DFT results

[r2SCAN on r2SCAN+rVV10 geometries] bixbyite-phase Y2O3(111) after hydroxylation, with 3.1 OH/nm² in bridging positions, surface Y atom (bonded to 5 O, and to Cl of the adsorbate; 1.5 Å below the adsorbate-free surface's top heavy atom; one of 3 alike) beside the adsorbed product of the step O-H* + TiCl4 → O-TiCl3* + HCl, coverage 0.52 per nm² (remark: the product may have lower forms): ground-state Bader charge of Y = 2.21 e, final-state partial charge on Y from Bader analysis, including the charge of the core hole = 2.51 e, difference between the highest and lowest initial-state Y 3d5/2 shifts of like atoms = 0.12 eV